TaCu4Zn5 in P4/mmm by BEEF-vdW => electronic DOS in a window of about ±0.4 eV centered on the Fermi energy 0.297 states/eV per atom